DFT results

DFT (PBEsol) run on NaMoF6 (space group Fm-3m), (001)-oriented surface, 8.3 Å film finished: surface energy = 0.07 J/m²
DFT (PBEsol) run on Pd5Cu2Sb (space group I4/mmm), (100)-oriented surface, 4.0 Å film finished: surface energy = 1.63 J/m²